{"compound": "BaGeIr", "space_group": "P2₁3, #198", "system": "(001) face, 10.1 Å thin film", "method": "rev-vdW-DF2", "remark": "doubtful: it includes the strain energy of another functional's geometry", "surface energy per unit area [J m⁻²]": 0.9}